Calculated properties

Tl2HgNpI6 (space group R3) by r²SCAN+rVV10 shifted to the HSE06 gap => long-wavelength index of refraction 2.22, clamped-ion dielectric permittivity ε(∞) 4.91, n at 589 nm 2.31, static electronic birefringence 0.076, birefringence value (Δn) at λ = 589 nm 0.078, lowest photon energy with direct absorption coefficient α_dir ≥ 1 μm⁻¹ 1.68 eV
TmAu3 (space group Pmmn) by DFT-r2SCAN => DOS(EF) (with SOC) 0.33 per eV per atom